Computed values

Task: estimate the DFT (PBEsol) result for MnNi2 (space group #12) ([010] axis strained uniaxially by +1.5%).
Answer: V/N 10.8 Å3/atom

Task: estimate the DFT (r2SCAN) result for BaSr5Au4Zn4As8 (space group #12) (at a pressure of 2 GPa).
Answer: V/N 23.6 Å3/atom